Computed values

Calculations on α-Ta2C in P-3m1 (+1.6% biaxial strain in the (11-20) plane) with r2SCAN+SOC yield an electronic DOS in a window of about ±0.2 eV centered on the Fermi energy of 0.184 states/eV per atom, an elastic strain energy of 11.73 meV per atom and an avg. in-plane stress (+ = tension) of 8.422 GPa. With r²SCAN, we obtain for hexagonal V4ZnCuC2 in P-6m2, No. 187 a room-temperature resistivity of 78 uOhm cm. Calculations on cubic CoRh7 in Fm-3m, No. 225 with r²SCAN (remark: not the ground state; without LO-TO splitting) yield a highest optical phonon frequency at Γ of 252 1/cm. Calculations on Co4Pt in Immm with r²SCAN yield a heat of formation of -0.1 eV atom⁻¹.